First-principles data

Formula; Space group; Case; Functional; Remark; Result
elementary step Si2H6_ad → 2 SiH3_ad on Si-terminated TaSi2(10-12); -; -; rev-vdW-DF2; "this method missed its lab check; it probably has a faster way to split; no saddle, as the path falls straight to the products"; maximum energy along the proposed reaction path, relative to the gas-phase reactant -1.22 eV
O at the Σ5 (210)[001] symmetric tilt grain boundary in fcc Rh; -; interstitial, 6.19 solute atoms per nm²; PBEsol + Landauer transport; "the same calculation in r2SCAN missed its lab check on pure metals' clean boundaries; may not be converged"; "solute-induced increase in specific grain boundary resistance 0.187 fΩ m²; RA 0.504 fΩ m²; average reflection probability R 54.1 %; Landauer–Büttiker conductance per unit area 1.074 ×10¹⁵ S/m²"
SrPdIn4; Cmcm; r2SCAN-relaxed structure, a < c < b; r2SCAN + Boltzmann transport with a constant mean free path; "this method missed its lab check; the bands' parts of the mean Hall coefficient nearly cancel, so unequal scattering could change even its sign"; "Hall carrier density at 295 K from the absolute value of the average Hall coefficient 5.07 ×10²² cm⁻³; μ_Hall/ℓ (T = 295 K, MFP ℓ in nm) 0.726 cm² V⁻¹ s⁻¹"
InGaZnO4 quenched into the amorphous state at 270 K ps⁻¹; -; 24 In atoms, quenched, defect-free, sample ID 2; LAK on r2SCAN geometries; "such values missed their lab check, which had only other elements; a learned potential made the glass"; "average magnitude of the ¹¹⁵In quadrupole coupling constant C_Q over all In atoms 220 MHz; mean abs(C_Q) of ¹¹⁵In (11 sites, In–O CN = 5) 225 MHz; mean abs(C_Q) of ¹¹⁵In (12 sites, In–O CN = 6) 212 MHz"
gas-phase dissociative ionization e⁻ + ZnH(OEt) → Zn(OEt)⁺ + H + 2 e⁻; -; -; CCSD(T)//ωB97X-D3(BJ); not checked against measurements; E_th (thermochemical, 0 K) 11.57 eV
TMS-functionalized α-cristobalite SiO2(101) with 2.4 O-TMS and 2.4 OH per nm²; -; "O atom (bonded to O and Si of the surface; accepting an H bond from O) of adsorbed atomic O, surface concentration Γ = 0.61 nm⁻²"; HSE06 ΔSCF on r2SCAN+rVV10 geometries; "its lab check passed, but had no case like this; one of several forms of this termination; at best metastable, as a reacted form is lower; a bond of the surface opens; less sure, as electrons probably drifted into a level that the hole pulls down"; "O 1s BE (vs. E_vac of the adsorbate-free surface, one-point calibration to experiment) 538.50 eV; O 1s binding energy shift relative to the substrate peak 1.27 eV"
LaOs4As12; Im-3; r2SCAN structure; r2SCAN + spin-orbit coupling; -; resistivity–mean free path product, constant-λ approximation 35.6 ×10⁻¹⁶ Ω m²
substitutional In on one Si site 0.5 Å below the Si-terminated (112) surface of tetragonal WSi2; -; -; r2SCAN+rVV10 on rescaled rev-vdW-DF2 geometries; the same calculation in rev-vdW-DF2 missed its lab check on pure metals; "E_form(In_Si) with respect to InH3(g) − 3/2 H2(g) and solid Si -1.80 eV; energy of the impurity at this site relative to the same kind of site 4.4 Å deep (negative means more stable here) -2.13 eV"
GeSi3; P-4m2; Mn substitutional on Si (MnSi), ordered alloy, Wyckoff position 2g with 2 Si and 2 Ge neighbors at an average distance of 2.38 Å; DD-RSH-CAM; "a charge may not be stable; this method missed its lab check"; highest stable charge state 1 e
α-Ga2O3; -; As substitutional on Ga (AsGa), defects of charge +2 at 1×10²⁰ cm⁻³, 300 K, single-mode relaxation time approximation, no scattering by free electrons or holes; PBEsol (partly with r2SCAN force constants) + T-matrix and Boltzmann transport; "the same calculation in r2SCAN missed its lab check on dopants that give free carriers; the defect's scattering is probably a little low"; "frequency below which phonons contribute 50% of κ_L 2.4 THz; cutoff phonon mean free path for 50% accumulation of κ_lat 65 nm"
bare a-HfO2 slab; -; ligand transfer O* + CCl4 → O-CCl3* + Cl*, which hands Cl to a top Hf atom (originally bonded to 5 O), 1.19 nm^2 surface supercell; r2SCAN+rVV10; one patch of a glass that a learned potential made; "ZPVE correction to the activation barrier from the adsorbed state -0.02 eV; zero-point energy correction to the transition-state energy, relative to the separated reactants 0.00 eV; zero-point correction to the adsorption energy before reaction 0.02 eV; ZPVE correction to ΔE_rxn (product relative to separated reactants) 0.04 eV"
gas-phase ion-pair formation e⁻ + GeMe3(OtBu) → GeMe3⁺ + OtBu⁻ + e⁻; -; -; PBE0-D3(BJ)//ωB97X-D3(BJ); not checked against measurements; E_th (thermochemical, 0 K) 8.42 eV
O-doped Ru(10-10) (one substitutional dopant, site 3.0 Å below the surface); -; structural relaxation displaces oxygen from the site; r2SCAN+rVV10 on rescaled rev-vdW-DF2 geometries; the same calculation in rev-vdW-DF2 missed its lab check on pure metals; "E_sub (O from H2O(g) − H2(g), Ru to Ru(s)) 3.76 eV; energy of the impurity at this site relative to the same kind of site 4.6 Å deep (negative means more stable here) -0.04 eV"
amorphous In-Ga-Zn oxide (In:Ga:Zn = 3:1:2); -; "O atom (bonded to 2 In and 1 Ga; 3.37 Å from the defect) at interstitial H (charge -1; as a hydroxyl; nearest metals In at 2.4 Å, In at 2.5 Å, Ga at 2.6 Å, Zn at 2.7 Å and Zn at 2.8 Å)"; HSE06 on r2SCAN geometries; "such values missed their lab check; a learned potential made the glass; metals trap two of the electrons, and in HSE06 such forms are almost never as stable as charge +1"; electric quadrupole coupling constant C_Q of the O-17 nucleus 4.54 MHz
bare tungsten(110); -; reaction Si(nPr)(OMe)3 → Si(nPr)(OMe)2* + OMe* (Si(nPr)(OMe)3 = trimethoxy(propyl)silane), simulation cell cross-section 1.13 nm²; RPBE//r2SCAN+rVV10; "r2SCAN+rVV10 missed its lab check on barriers; the adsorbed molecule has a nearly broken bond"; activation barrier relative to the adsorbed state 0.07 eV
cassiterite (SnO2); -; Ir substitutional on Sn (IrSn); DD-RSH-CAM; "a charge may not be stable; the carriers may be the host's own"; highest stable charge state 3 e
bixbyite In2O3; Ia-3; Ru substitutional on In (RuIn), Wyckoff 8a site with 6 O neighbours, mean distance 2.18 Å, chemical potentials set to the elemental phases; r2SCAN with HSE06 band edges; not checked against measurements; "midgap formation energy 0.90 eV; equilibrium charge state for a mid-gap Fermi level 2 e"
a-InZnO (In:Zn = 1:1); -; "In atom (bonded to 6 O; 3.23 Å from the defect) at interstitial H (charge -1; as H on metal; nearest metals In at 1.8 Å, Zn at 2.3 Å, Zn at 2.7 Å, Zn at 2.9 Å and Zn at 3.0 Å)"; LAK on r2SCAN geometries; "such values missed their lab check, which had only other elements; a learned potential made the glass; usually not the lowest form at this charge; includes a lasting rearrangement of the glass"; quadrupole coupling constant C_Q of ¹¹⁵In 230 MHz
amorphous 1:3:6 indium-gallium-zinc oxide; -; "Zn atom (bonded to 4 O; 3.70 Å from the defect) at an O vacancy (charge +2; the missing O was bonded to 1 Ga and 2 Zn; nearest metals Zn at 1.9 Å, Ga at 2.4 Å, Zn at 2.5 Å, Ga at 2.8 Å and Zn at 3.6 Å)"; r2SCAN; "not checked against measurements; a learned potential made the glass; without the cell's charged background, about 0.2 eV higher per unit of positive charge; with the core hole its sign may differ"; "ΔE_B(Zn 1s, initial state) with respect to the pristine-film Zn average 0.13 eV; initial-state chemical shift of the Zn 1s XPS binding energy from the same atom's defect-free value -0.36 eV"
cleavage of chlorine from surface-bound SiClOH, with SiOH and Cl both staying adsorbed, on tetragonal MoSi2(112) terminated by silicon; -; -; harmonic transition-state theory on optB88-vdW//rev-vdW-DF2; the same calculation in rev-vdW-DF2 missed its lab check on barriers; "log10 k_f(200 °C) in s⁻¹ 9.2; log10 k_f(300 °C) in s⁻¹ 9.9; log10 k_f(400 °C) in s⁻¹ 10.4"
otherwise clean Si(001)-2×1; -; "reaction AsH* → As* + H* (decomposition of an adsorbed fragment; the group's H moves to a surface Si atom that is two bonds from its site) bridging the two atoms of one dimer (Si and Si), 2.36 nm² cell"; transition-state theory on HSE06-D3(BJ)//r2SCAN+rVV10; "r2SCAN+rVV10 missed its lab check on barriers; a spin crossing wasn't calculated; the path was followed in a higher electronic state"; "base-10 logarithm of the barrier-crossing rate constant in s⁻¹ at 400 °C 6.1; base-10 logarithm of the barrier-crossing rate constant in s⁻¹ at 600 °C 7.7; base-10 logarithm of the barrier-crossing rate constant in s⁻¹ at 800 °C 8.6; base-10 logarithm of the barrier-crossing rate constant in s⁻¹ at 1000 °C 9.3"
Au(111) with 0.9 Br per nm² on its terrace; -; etch step *Au + *Br → AuBr(g) (the Au is an adatom, and takes Br from the terrace), 1.16 nm² cell; r2SCAN+rVV10; the saddle may be that of another motion; "r(Au-Br) at the TS, bond formed 3.90 angstrom; Au–Br distance at the saddle point, shorter of two bonds broken by the reaction 2.69 angstrom; Au-Br distance at the transition state, a bond that the reaction breaks, longer of two 2.72 angstrom; minimum possible magnitude of the TS imaginary frequency 17 cm⁻¹"
MFM capacitor at V = 0 (film: Pca21 Hf0.5Zr0.5O2 (111), both electrodes: Ru (0001)); -; 6 cation planes thick, ordered alloy, hcp Ru strained to fit the film, abrupt single-domain model, polarization counted from cubic fluorite, with 1/4 O removed for each outermost cation at its top interface, polarized toward the top interface, planes counted from the interface that the polarization points away from; r2SCAN+rVV10; not checked against measurements; "DOS at the Fermi level in cation layer 1 0.099 per eV per cation; DOS at the Fermi level in cation layer 2 0.0057 per eV per cation; DOS at the Fermi level in cation layer 3 0.00030 per eV per cation; DOS at the Fermi level in cation layer 4 0.00040 per eV per cation; DOS at the Fermi level in cation layer 5 0.0084 per eV per cation; DOS at the Fermi level in cation layer 6 0.17 per eV per cation"
θ-CuAl2; I4/mcm; Sb substitutional on Cu (SbCu); PBEsol; not checked against measurements; "hydrostatic strain-induced shift in formation energy at ΔV/V = -1.5% 217 meV; hydrostatic strain-induced shift in formation energy at ΔV/V = +1.5% -210 meV; change in defect formation energy at -2% biaxial strain in the (001) plane 294 meV; change in defect formation energy at +2% biaxial strain in the (001) plane -181 meV; ΔE_f at -1% strain under uniaxial stress along [100] 42 meV; ΔE_f at +1% strain under uniaxial stress along [100] -26 meV"
single Ru adatom on a pseudomorphic Ru monolayer on Ta(110); -; -; r2SCAN+rVV10; "this method missed its lab check on metal adatoms; the adatom is partly embedded, or the surface buckles under it; the slab's magnetism may be an artefact; the clean slab's structure differs between functionals; the added element's arrangement is assumed"; adsorption energy relative to the free atom (negative = bound) -6.016 eV
TiO2 (structure type: anatase); -; (100) film at -1% biaxial strain, space group Imma, the ideal anatase cell's axes; LDA; the same calculation in PBEsol on the r2SCAN+rVV10 structure missed its lab check; "a-axis high-frequency permittivity ε_∞ 6.80; ε_∞ along b 7.01; electronic (ion-clamped) permittivity along c 6.26"
bare Cu(111); -; "reaction HfCp(NMe2)3 → Hf(C5H5)(NMe2)2* + NMe2* (HfCp(NMe2)3 = (cyclopentadienyl)tris(dimethylamido)hafnium) at a full inhibitor layer of butylamine (bound by BuNH2 → C4H10N* + ½ H2; 6.1 per nm²), less one molecule per cell,, 1.48 nm² cell, gas at 10 Pa"; transition-state theory on r2SCAN+rVV10; "not checked against measurements; a surface atom is drawn up, over an unknown barrier; from a constrained structure, not a true saddle; its electronic state is in doubt; the final products' energy is unknown; with estimated vibrations"; "log10 of the site-normalised net rate (s⁻¹) at 150 °C, parallel reactions not considered -56.6; log10 of the site-normalised net rate (s⁻¹) at 250 °C, parallel reactions not considered -46.8; log10 of the site-normalised net rate (s⁻¹) at 350 °C, parallel reactions not considered -40.2"
tetragonal (P42/nmc) HfO2 with Yb on 12.5% of the cation sites and compensating vacancies on 3.12% of the O sites; -; stress-free, one quasi-random Hf28Yb4O62 cell; r2SCAN+rVV10; the tetragonal cell is distorted, and is tetragonal only on average; cell volume divided by the number of cation sites 33.20 Å3
(111) fcc Cu/(001) B20 PdAl heterojunction; -; bottom-up sequence, lattice matching 17:4 (surface cells), largest strain 1.7%, in-plane rotation of close-packed rows 5° per successive crystal; r2SCAN + Landauer transport; "this method missed its lab check on sharp joins of pure metals; an idealized interface"; "RA 2.47 fΩ m²; average reflection probability R for electrons incident from the lower Cu side 78.5 %; R̄ for electrons incident from the upper PdAl 40.2 %; Landauer–Büttiker conductance per unit area 0.2398 ×10¹⁵ S/m²"
hydrogenated amorphous silicon carbonitride (a-SiCN:H, 39 at.% H, Si36N22C28H54 cell); -; reaction Si-CH3 + NH3 → Si-NH2 + CH4 of one molecule with one Si-CH3 bond, min. found across such bonds; PBE0-D3(BJ) on r2SCAN+rVV10 geometries; "the same calculation in r2SCAN+rVV10 missed its lab check on reaction energies; the glass is a bond-switching model"; E_products − E_reactants (free molecule and empty glass as reactants, byproduct removed to the gas phase) -0.94 eV
gas-phase dissociative electron attachment e⁻ + Ta(CH2Ph)Cl4 → Ta(CH2Ph)Cl3 + Cl⁻; -; -; PBE0-D3(BJ)//ωB97X-D3(BJ); not checked against measurements; E_th (thermochemical, 0 K) 0.23 eV
Si-H bond cleavage in SiH(GeH3)2-H (SiGe cluster model) by aqueous HF; -; plus 3 explicit H2O, etchant conc. 1 M, proceeding associatively; r2SCAN-D4/SMD//B3LYP-D4; "this method missed its lab check; the change with temperature is unreliable"; log10 of the pseudo-first-order Eyring rate constant per bond in s⁻¹ at 80 °C and 1 mol/L etchant 0.8